Simulation summary

Calculations on cubic NpP [Fm3̄m] with DFT-r2SCAN yield a formation energy from the elements of -1.49 eV/atom. Calculations on niccolite (NiAs) with DFT-r2SCAN yield a formation energy from the elements of -0.29 eV/atom. Experiment gives NiAs (P63/mmc) a formation enthalpy of -72 kJ/mol (hexagonal, 298 K). With DFT-r2SCAN, we obtain for a chemically disordered alloy of Al₁₋ₓPtₓ (x = 0.508) [Fm3̄m] a formation energy from the elements of -0.78 eV/atom. With DFT-r2SCAN, we obtain for a chemically disordered alloy of LaₓSr₁₋ₓRh₂Ge₂ (x = 0.5) [I4/mmm] a formation energy from the elements of -0.91 eV/atom. Calculations on orthorhombic Sr₂IrC [Immm] with r2SCAN+rVV10 yield a formation energy from the elements of -0.22 eV/atom. With r2SCAN+U, we obtain for BaSrBiFeO6 [F-43m] a formation energy from the elements of -2.16 eV/atom. With DFT-r2SCAN, we obtain for a chemically disordered alloy of Sr₄Hf₂.₇₁₄Ti₀.₂₈₆O₁₀ [I4/mmm] a formation energy from the elements of -3.54 eV/atom. With r2SCAN+U, we obtain for a random alloy of CaV0.75Mo0.25O3 [Pnma] a formation energy from the elements of -2.87 eV/atom. Calculations on a chemically disordered alloy of Cu₂Zn₀.₅Fe₀.₅GeSe₄ [I4̄2m] with DFT-r2SCAN yield a formation energy from the elements of -0.38 eV/atom. Calculations on a chemically disordered alloy of Bi₄Te₀.₇₅Se₂.₂₅ [R3̄m] with r2SCAN+rVV10 yield a formation energy from the elements of -0.28 eV/atom. Calculations on a random alloy of Mn0.25Ti0.75B [Pnma] with DFT-r2SCAN yield a formation energy from the elements of -0.76 eV/atom. With r2SCAN+rVV10, we obtain for a chemically disordered alloy of ZrₓTi₁₋ₓTe₂ (x = 0.762) [P3̄m1] a formation energy from the elements of -0.99 eV/atom. With DFT-r2SCAN, we obtain for a chemically disordered alloy of W₁₋ₓFeₓ (x = 0.25) [Im3̄m] a formation energy from the elements of 0.15 eV/atom. Calculations on In2S3 [I41/amd] with DFT-r2SCAN yield a formation energy from the elements of -0.77 eV/atom. When it is measured, the formation enthalpy is -356 kJ/mol, or -0.738 eV/atom. With DFT-r2SCAN, we obtain for a chemically disordered alloy of SrZrₓHf₁₋ₓO₃ (x = 0.375) [Pnma] a formation energy from the elements of -3.63 eV/atom. With DFT-r2SCAN, we obtain for a random alloy of Ag0.312Cu2.688PS4 [Pmn21] a formation energy from the elements of -0.35 eV/atom. Calculations on a chemically disordered alloy of Zr(Zn₁₋ₓVₓ)₂ (x = 0.25) [Fd3̄m] with DFT-r2SCAN yield a formation energy from the elements of -0.24 eV/atom. With r2SCAN+U, we obtain for orthorhombic MgVO₃ [Cmcm] a formation energy from the elements of -2.75 eV/atom. Calculations on tetragonal BaNiZn [P4/nmm] with r2SCAN+rVV10 yield a formation energy from the elements of -0.07 eV/atom. Calculations on orthorhombic Sc₄As₃Se [Cmmm] with DFT-r2SCAN yield a formation energy from the elements of -1.70 eV/atom. With DFT-r2SCAN, we obtain for a chemically disordered alloy of BeₓV₁₋ₓSe (x = 0.967) [F4̄3m] a formation energy from the elements of -0.91 eV/atom. With r2SCAN+rVV10, we obtain for trigonal Y₂P [P3̄m1] a formation energy from the elements of -1.19 eV/atom. Calculations on cubic YCu₃O₄ [Pm3̄n] with DFT-r2SCAN yield a formation energy from the elements of -1.62 eV/atom. With DFT-r2SCAN, we obtain for monoclinic Ca₂BiPtO₆ [P2₁/c] a formation energy from the elements of -1.84 eV/atom.